Computed values

Crystal; Symmetry; Theory; Mean distance d_avg of the 8 nearest atoms from the Al site [Å]
AlW7; P2/m; PBEsol; 2.725